Computed values

Task: estimate the HSE06 on r²SCAN geometries result for an H atom (neighbours Ga at 1.62 Å (which has 3 O), Zn at 1.87 Å (3 O); nearest O at 2.76 and 2.91 Å) at an O vacancy holding one H (charge +1; as H on metal; the missing O was bonded to 2 Ga and 1 Zn; nearest metals Ga at 1.7 Å, Zn at 2.1 Å, Ga at 2.4 Å, Zn at 3.5 Å and Zn at 3.6 Å) in a-InGaZnO (In:Ga:Zn = 1:1:2) (remark: such values missed their lab check, which had only other elements; a learned potential made the glass).
Answer: C_Q(²H) 0.066 MHz and electric field gradient asymmetry parameter 0.38